Calculated properties

1. AgSbSe (Pmn21): PBEsol, harmonic softest optical mode frequency at q = 0 in GGA-PBEsol (negative if unstable) 33 1/cm, highest Γ-point phonon frequency without LO-TO splitting (PBEsol) 198 1/cm, lowest phonon frequency at cell-doubling q-points (PBEsol, negative if imaginary) 11 1/cm, PBEsol frequency of the most unstable phonon mode (negative, or 0 if no mode is unstable) 0 1/cm, maximum phonon frequency (PBEsol) 201 1/cm, average phonon frequency (PBEsol) 109 1/cm
2. Pa3Te (Pm-3m), at: R: PBEsol, harmonic softest optical mode frequency at q = 0 in GGA-PBEsol (negative if unstable) 113 1/cm, highest Γ-point phonon frequency without LO-TO splitting (PBEsol) 171 1/cm, lowest phonon frequency at cell-doubling q-points (PBEsol, negative if imaginary) 24 1/cm, PBEsol frequency of the most unstable phonon mode (negative, or 0 if no mode is unstable) 0 1/cm, maximum phonon frequency (PBEsol) 176 1/cm, average phonon frequency (PBEsol) 113 1/cm
3. Ba2InSbSe5 (No. 36): PBEsol, harmonic softest optical mode frequency at q = 0 in GGA-PBEsol (negative if unstable) 34 1/cm, highest Γ-point phonon frequency without LO-TO splitting (PBEsol) 228 1/cm, lowest phonon frequency at cell-doubling q-points (PBEsol, negative if imaginary) 22 1/cm, PBEsol frequency of the most unstable phonon mode (negative, or 0 if no mode is unstable) 0 1/cm, maximum phonon frequency (PBEsol) 229 1/cm, average phonon frequency (PBEsol) 109 1/cm
4. Zr5Sb3As (P63/mcm), element: Sb: PBEsol, harmonic softest optical mode frequency at q = 0 in GGA-PBEsol (negative if unstable) 82 1/cm, highest Γ-point phonon frequency without LO-TO splitting (PBEsol) 273 1/cm, lowest phonon frequency at cell-doubling q-points (PBEsol, negative if imaginary) 56 1/cm, PBEsol frequency of the most unstable phonon mode (negative, or 0 if no mode is unstable) 0 1/cm, maximum phonon frequency (PBEsol) 273 1/cm, average phonon frequency (PBEsol) 153 1/cm